Simulation summary

Formula	System	Functional	Remark	ZPE contribution to the energy of the transition state measured from the separated reactants [eV]
amorphous Si$_3$N$_4$ surface with 4.3 F atoms and 4.3 NH groups per nm²	reaction N-H* + Ru(EtCp)2 → N-Ru(EtCp)* + EtCpH (Ru(EtCp)2 = bis(ethylcyclopentadienyl)ruthenium), 1.16 nm² supercell	r²SCAN+rVV10	one patch of a glass that a learned potential made; the slab has a lower form	-0.15
methylated amorphous SiO2 (a model of SiOCH), with 2.8 Si-CH3 and 1.4 OH per nm²	reaction O-H* + Ni(dmap)2 → O-Ni(dmap)* + Hdmap (Ni(dmap)2 = bis(1-dimethylamino-2-propoxo)nickel), 1.45 nm² cell	r²SCAN+rVV10	one patch of a glass that a learned potential made; the slab may have a lower form	-0.08
amorphous Al2O3 with 7.2 OH per nm²	reaction C11H19O2* + H2 → Hthd + H* at a full inhibitor layer of 2,2,6,6-tetramethyl-3,5-heptanedione (enol) (bound by Hthd + OH* → C11H19O2* + H2O; 1.8 per nm²), 1.11 nm² cell	r²SCAN+rVV10	crowded by its periodic images; one patch of a glass that a learned potential made; the slab has a lower form	0.14
bare TiSi$_2$(001) in the C54 phase	reaction Hf(NMe2)4 → C8H23HfN4* + H* (by C-H scission; Hf(NMe2)4 = tetrakis(dimethylamido)hafnium), 1.57 nm² supercell	r²SCAN+rVV10	the slab has a lower form	-0.06